## Li2VP2O8 [Cc]
r2SCAN results
total magnetic moment per atom: 0.1 μB per atom

## Fe9CoPtPd [Pm]
LDA results
total magnetic moment per atom: 2.2 μB per atom

## RuSrO<sub>3</sub> [Imma, no. 74]
SCAN results
total magnetic moment per atom: 0.0 μB per atom
measured: RuSrO3 (orthorhombic perovskite, Pnma): saturation moment per atom = 0.28 μB

## cubic FeLaO<sub>3</sub> [Pm-3m, no. 221], 4 GPa
LAK results
remark: doubtful
total magnetic moment per atom: 0.9 μB per atom
measured: FeLaO3 (orthorhombic perovskite, Pnma) at ambient pressure: saturation moment per atom = 0.0088 μB (single crystal, in a saturating field, weak ferromagnetic moment of canted antiferromagnet)